Computed values

Crystal; Theory; Remark; Work of separation [J/m²]
orthorhombic ScGe2(010)/orthorhombic Ag2O3(010) junction; r²SCAN+rVV10; this method failed a lab check: work of separation; 8.90